DFT results

Within r2SCAN, O5 Pa1 U1 [C2/c] is found to have a calculated least direct gap of 1.37 eV and a calculated band gap with spin-orbit coupling of 1.08 eV.
La2Rh3Sn [R-3m] was studied in r2SCAN, where its width of hyperbolic range equals 0.00 eV and its mean interband ε2 from 800 to 2500 nm equals 35.